DFT results

Compound & Case & Theory & Remark & Mean effective coordination number of Lu & Mean bond length of Lu [Å] & Mean Bader charge of Lu [e] & Shortest distance from Lu to Lu [Å] & Shortest distance from Lu to O vacancy [Å] & Mean change in the bond vectors far from the dopants [Å] \\
\hline
free-standing (001) slab of monoclinic (P21/c) ZrO$_{2}$ with 6 cation layers & 2 Lu_Zr and 1 V_O in a bare 2×1 cell of 54 Å², dopants in the first subsurface cation layer & r2SCAN+rVV10 & not checked against measurements; includes a move of the O vacancy to the surface & 6.4 & 2.224 & 2.12 & 5.06 & 4.17 & 0.02 \\